Crystal & Case & Functional & Remark & Φ (with adsorbate) [eV] \\
\hline
bare Mo(110) & adsorbed product of the step H2 → H* + H* (H2 dissociates at a bond to H), coverage 0.89 per nm² & r²SCAN on r²SCAN+rVV10 geometries & the product may have lower forms & 4.63 \\